At the ωB97M-V//ωB97X-D3(BJ) level, the gas-phase dissociation AlMeBr⁻ → AlBr + CH3⁻ (remark: not checked against measurements) shows a fragmentation energy at 0 K of 3.00 eV.